Task: estimate the DFT-r2SCAN result for CaCu$_4$Sn$_2$(101) (#140).
Answer: surface energy 1.03 J/m²

Task: estimate the DFT-r2SCAN result for Ho$_3$Cu$_3$Sb$_4$(411) (#220).
Answer: surface energy 1.12 J/m²

Q: What does DFT-r2SCAN give for PrMn$_2$Ge$_2$(104) (#139)?
A: The surface energy is 1.15 J/m².

Task: estimate the DFT-r2SCAN result for B2 LaAg(221).
Answer: surface energy 0.91 J/m²

Q: What does DFT-r2SCAN give for KGd(CO$_3$)$_2$(110) (#15)?
A: The surface energy is 0.53 J/m².

Q: What does DFT-r2SCAN give for Y$_2$FeSbO$_7$(031) (#74) (remark: may be polar)?
A: The surface energy is 1.23 J/m².

Task: estimate the DFT-r2SCAN result for PbMgO$_3$(11-26) (#161) (remark: may be polar).
Answer: surface energy 1.41 J/m²

Task: estimate the DFT-r2SCAN result for MnCoGe$_4$(102) (#87).
Answer: surface energy 0.80 J/m²

Q: What does RPBE give for W$_2$B(112) (#140)?
A: The surface energy is 3.15 J/m².

Q: What does r2SCAN+rVV10 give for InSb$_{15}$Br$_{48}$(110) (#8)?
A: The surface energy is 0.17 J/m².

Q: What does DFT-PBEsol give for TiAsTe(010) (#71)?
A: The surface energy is 0.71 J/m².

Q: What does DFT-r2SCAN give for YTi$_2$Ir$_2$(001) (#139)?
A: The surface energy is 1.70 J/m².

Q: What does DFT-r2SCAN give for Zr$_3$TiGe$_4$O$_{12}$(101) (#6)?
A: The surface energy is 0.83 J/m².

Task: estimate the DFT-r2SCAN result for Cu$_2$CdSiTeSe$_3$(001) (#8) (remark: may be polar).
Answer: surface energy 0.68 J/m²

Q: What does r2SCAN+rVV10 give for the (10-14) surface of Nb2Cr2C3 (R-3m)?
A: The surface energy is 2.37 J/m².

Q: What does DFT-r2SCAN give for zincblende InAs(311) (#216)?
A: The surface energy is 0.73 J/m².
Experimentally, InAs (F-43m) has a surface energy of 0.43 J/m² (single crystal, (110) face, indentation).